## tetragonal AgBrSr in P4/nmm
vdW-DF3-opt2 results
density: 5.55 g/cm³
energy above competing phases: 156 meV/atom
states at Fermi level: 0.31 per eV per atom

## CoSn in P6/mmm
r2SCAN meta-GGA results
density: 8.85 g/cm³

## CaAsN in Pnma
r2SCAN meta-GGA results
density: 4.46 g/cm³
cohesive energy: 3.87 eV/atom
states at Fermi level: 0.039 per eV per atom

## YCd2In in Fm-3m
r2SCAN meta-GGA results
density: 7.55 g/cm³
energy above competing phases: 158 meV/atom
cohesive energy: 2.43 eV/atom
states at Fermi level: 0.25 per eV per atom

## tetragonal BaBiHNa2 in P4/mmm
r2SCAN meta-GGA results
density: 4.71 g/cm³
energy above competing phases: 68 meV/atom
cohesive energy: 2.39 eV/atom

## cubic cesium germanium trichloride
r2SCAN+rVV10 results
density: 3.61 g/cm³
energy above competing phases: 20 meV/atom
cohesive energy: 3.33 eV/atom
measured: CsGeCl3 (hexagonal): density = 3.15 g/cm³ (298 K)

## cubic ordered PdIn0.5Al0.5 in Fm-3m
r2SCAN meta-GGA results
density: 9.27 g/cm³
cohesive energy: 4.22 eV/atom
states at Fermi level: 0.298 per eV per atom

## KIn2S3 in P-3m1
r2SCAN+rVV10 results
density: 4.38 g/cm³
energy above competing phases: 60 meV/atom
cohesive energy: 3.52 eV/atom
states at Fermi level: 0.20 per eV per atom